DFT results

Q: What does RPBE//rev-vdW-DF2 give for the decomposition of the SiH adsorbate to H and Si adatoms on iridium (211) (remark: not checked against measurements)?
A: The reaction energy (each species adsorbed separately) is -0.31 eV.

Task: estimate the DD-PBE0 result for an O vacancy holding two H in amorphous In-Zn oxide (In:Zn = 1:1) (mean across sites) (remark: a learned potential made the glass; not checked against measurements).
Answer: reaction energy per H of filling the vacancy from H2 gas (negative if favourable) (charge 0 when empty and 0 when filled, Fermi level at the conduction band minimum) 0.32 eV and reaction energy per H of filling the vacancy from H2 gas (negative if favourable) (charge +2 when empty and 0 when filled, Fermi level at the conduction band minimum) 0.31 eV

Q: What does scalar-relativistic PBE0 give for an isolated pair of neutral K and Fe atoms (lowest electronic state found, classical scattering by the repulsive part of the potential, by centre-of-mass energy) (remark: not checked against measurements)?
A: The momentum-transfer cross section (at 100 eV) is 3.07 Å², the momentum-transfer cross section (at 300 eV) is 1.81 Å², the momentum-transfer cross section (at 1000 eV) is 0.965 Å² and the momentum-transfer cross section (at 3000 eV) is 0.461 Å².

Task: estimate the r2SCAN+rVV10 result for a single Cu adatom on monolayer MoSe2.
Answer: distance to the nearest Se atom (at its lowest site) 2.33 Å, height above the clean surface's outermost atom (at its lowest site) 1.27 Å, Bader charge (at its lowest site) 0.30 e and magnitude of its Hirshfeld spin moment (at its lowest site) 0.29 μB

Task: estimate the one-shot HSE06 on r2SCAN+rVV10 orbitals and geometries result for a free-standing HfO$_{2}$ slab (parent phase: non-polar orthorhombic Pbcn, orientation: (100), cation layers: 6) (4.9 × 5.7 × 5.2 Å cell setting, bare surfaces, lateral lattice parameters relaxed, areas from the unrelaxed slab) (remark: this method missed its lab check; the k-mesh can miss a band edge).
Answer: ionisation energy (from the bulk band edge, mean of both faces) 9.07 eV

Task: estimate the HSE06 on r2SCAN geometries result for an O atom (bonded to 3 In; 2.87 Å from the defect) at interstitial H (charge +1; as a hydroxyl; nearest metals In at 2.5 Å, In at 2.7 Å, In at 2.7 Å, In at 2.9 Å and In at 3.0 Å) in In-Ga-O in the amorphous phase (In:Ga at. ratio 3:1) (remark: such values missed their lab check; a learned potential made the glass; includes a lasting rearrangement of the glass).
Answer: quadrupole coupling C_Q of ¹⁷O 5.90 MHz

Q: What does transition-state theory on r2SCAN+rVV10 give for dichlorobis(cyclopentadienyl)hafnium adsorbed on a full inhibitor layer of acetylacetone (enol) (bound by Hacac → C5H7O2* + ½ H2; 2.7 per nm²), less one molecule per cell, on clean (110) surface of tungsten (A = 1.48 nm² per cell) (remark: not checked against measurements; with estimated vibrations)?
A: The Arrhenius activation energy of molecular desorption (250 °C) is 2.10 eV, the log10 of the prefactor of molecular desorption in s⁻¹ (250 °C) is 18.8, the log10 of the rate constant of molecular desorption in s⁻¹ (150 °C) is -6.3, the log10 of the rate constant of molecular desorption in s⁻¹ (250 °C) is -1.4 and the log10 of the rate constant of molecular desorption in s⁻¹ (350 °C) is 1.8.

Task: estimate the GGA-PBEsol result for the S-doped Σ17(410)[001] symmetric tilt grain boundary in fcc Cu (Γ = 1/0.79 atoms/nm²) (remark: only its sign in r2SCAN was checked against measurements).
Answer: Rice-Wang change in the work of separation per solute atom (negative if embrittling) (solute left where the cleavage finds it) -1.53 eV